Computed values

Formula	System	Method	Remark	⟨a⟩ along the easiest percolating path [angstrom]
additional Cl atom in a-Al60Ti40	results from individual cells averaged	r2SCAN on a learned potential's geometries	the chain of hops may not join up in DFT; a learned potential made the glass	1.3